Computed values

DFT-r2SCAN gives EuMgPt (space group No. 62) a D_calc of 9.06 g/cm^3, an E_compound − E_competing phases of -81 meV/atom, an E_coh of 4.07 eV/atom and a DOS at EF of 0.54 per eV per atom.
DFT-r2SCAN predicts that CaEuO2 (space group No. 166) has a bulk modulus of 109 GPa.
a fit to the RPA's screening (on r2SCAN's bands) predicts that Sr2SeS (space group R-3m) has a screening parameter of 1.23 Å⁻¹.
r2SCAN+U gives Al7CrO10(OH)4 (space group No. 1) a magnetic moment per atom of 0.00 μB/atom.
r2SCAN+rVV10 gives NdSn4Sb5 (space group No. 166) a D_calc of 6.89 g/cm^3, an E_compound − E_competing phases of 80 meV/atom and a DOS at EF of 0.25 per eV per atom.
DFT-r2SCAN gives PrCoGe (space group No. 129) (remark: 4f moments left out) a maximum local magnetic moment of 1.52 μ_B, a Js of 0.00 T and an absolute DOS spin polarization at EF of 0.0 %.
DFT-PBEsol gives LuPt2In (space group No. 225) (compare: structure) a GGA-PBEsol atomic volume of 18.23 Å³/atom and an E_f (PBEsol) of -0.913 eV/atom.
r2SCAN+rVV10 gives TlPrTe2 (space group R-3m) a volume per atom of 36.4 Å³/atom.
r2SCAN+D4 gives LiAsTeS (space group No. 8) a volume per atom of 23.5 Å³/atom.
DFT-r2SCAN predicts that barium thorium oxide (BaThO3) (space group No. 140) has a D_calc of 7.54 g/cm^3, an E_compound − E_competing phases of 33 meV/atom and an E_coh of 6.90 eV/atom. In the lab, BaThO3 (perovskite type) shows a density of 7.68 g/cm³ (X-ray cell volume).
DFT-r2SCAN gives Cu9Hg2S7 (space group No. 5) a magnetic moment per atom of 0.00 μB/atom.
DFT-PBE predicts that sodium tetrathiovanadate (Na3VS4) (space group No. 114) has a magnetic moment per atom of 0.00 μB/atom.
DFT-r2SCAN predicts that magnesium metagermanate (MgGeO3) (space group No. 161) has a D_calc of 5.09 g/cm^3, an E_compound − E_competing phases of 79 meV/atom and an E_coh of 5.09 eV/atom. In the lab, MgGeO3 (ilmenite, R-3) shows a density of 4.97 g/cm³.
DFT-r2SCAN gives Rb2Pt4AgTl3 (space group P-4m2) a bulk modulus of 64 GPa.
DFT-r2SCAN predicts that LuRu2 (space group No. 227) has a D_calc of 12.27 g/cm^3, an E_compound − E_competing phases of 38 meV/atom, an E_coh of 6.00 eV/atom and a DOS at EF of 0.84 per eV per atom.
DFT-r2SCAN predicts that Ba5Bi2O9Cl2 (space group No. 155) has a ΔEf of -2.28 eV/atom.